Lu₃GeSe₂(001) surface in Immm by r²SCAN+rVV10 => electron work function 2.65 eV
D0a MoNi₃(011) surface, no spin by r²SCAN+rVV10 => electron work function 5.12 eV
YRuIn₅(102) surface in P4/mmm by DFT-r2SCAN => electron work function 4.02 eV
Sc₂HfN₂(0001) surface in R3̄m by DFT-r2SCAN => electron work function 4.52 eV